DFT results

Li2SrGeS4 (I-42m) / r²SCAN / effective LO phonon energy ħω_LO: 37 meV
Ba4Al5 (P63/mmc) / r²SCAN / one-dimensional r.m.s. amplitude of vibration of barium atoms at 298 K: 0.119 Å / one-dimensional r.m.s. amplitude of vibration of aluminum atoms at 298 K: 0.109 Å
intermetallic Cu₃Sn (P6₃/mmc, no. 194) / r²SCAN / thermal pressure coefficient along the a axis at 300 K: 6.8 MPa/K / compressive thermal stress along b per unit temperature rise in a fixed cell at 300 K: 6.8 MPa/K / thermal pressure coefficient along the c axis at 300 K: 7.1 MPa/K
ZnBeS2 (Pna21), holes / r2SCAN with spin–orbit coupling / S (900 K, doping 1e+18 cm⁻³): 720 uV/K / S (900 K, doping 1e+19 cm⁻³): 522 uV/K / S (900 K, doping 1e+20 cm⁻³): 327 uV/K / S (900 K, doping 1e+21 cm⁻³): 152 uV/K
TaMo₂O₈ (tantalum molybdenum oxide) (Cm, no. 8) / r2SCAN+U and HSE06 / highest polar longitudinal optical phonon frequency: 1030 cm^-1
MnPt₃O₈ (manganese platinum oxide) (R-3m, no. 166) / r2SCAN+rVV10 / cohesive energy Ec including the spin-orbit interaction: 4.52 eV atom⁻¹
Ba2UO2(PO4)2 (P-1) / r²SCAN / one-dimensional r.m.s. amplitude of vibration of barium atoms at 298 K: 0.106 Å / one-dimensional r.m.s. amplitude of vibration of uranium atoms at 298 K: 0.087 Å / one-dimensional r.m.s. amplitude of vibration of phosphorus atoms at 298 K: 0.090 Å / one-dimensional r.m.s. amplitude of vibration of oxygen atoms at 298 K: 0.119 Å
LaInS₃ (lanthanum indium sulfide) (P2₁/m, no. 11) / r2SCAN+rVV10 / vibrational free energy F_vib at T = 50 K: 32 meV atom⁻¹ / vibrational free energy F_vib at T = 100 K: 28 meV atom⁻¹ / vibrational free energy F_vib at T = 200 K: 8 meV atom⁻¹ / vibrational free energy F_vib at T = 298 K: -23 meV atom⁻¹ / vibrational free energy F_vib at T = 600 K: -159 meV atom⁻¹ / vibrational free energy F_vib at T = 1000 K: -399 meV atom⁻¹
rutile ZnF₂, p-type carriers / r2SCAN with spin–orbit coupling / S (900 K, doping 1e+18 cm⁻³): 917 uV/K / S (900 K, doping 1e+19 cm⁻³): 719 uV/K / S (900 K, doping 1e+20 cm⁻³): 520 uV/K / S (900 K, doping 1e+21 cm⁻³): 321 uV/K
PbBi₆O₄(PO₄)₄ (P-1, no. 2), p-type carriers / HSE06 with spin–orbit coupling / S (900 K, doping 1e+18 cm⁻³): 781 uV/K / S (900 K, doping 1e+19 cm⁻³): 583 uV/K / S (900 K, doping 1e+20 cm⁻³): 385 uV/K / S (900 K, doping 1e+21 cm⁻³): 191 uV/K
CoMn3O8 (R-3m), at 300 K / r2SCAN+U+rVV10 / median vg of heat-carrying phonons along the κ_max direction: 4.3 km/s / τ_median of heat carriers along the axis of largest κ: 17 ps
Ti2Pt2InSb (I-42d), electrons / r2SCAN with spin–orbit coupling (remark: The undoped crystal's own electrons and holes change the coefficient by 10 μV/K or more up to 10¹⁸ per cm³ at 600 K and up to 10¹⁹ at 900 K, and the second set's often at heavier doping and lower temperature too. Those values, of which some even have their sign reversed, hang on the gap, and on giving electrons and holes the same relaxation time) / S (900 K, doping 1e+18 cm⁻³): 5 uV/K / S (900 K, doping 1e+19 cm⁻³): -392 uV/K / S (900 K, doping 1e+20 cm⁻³): -405 uV/K / S (900 K, doping 1e+21 cm⁻³): -217 uV/K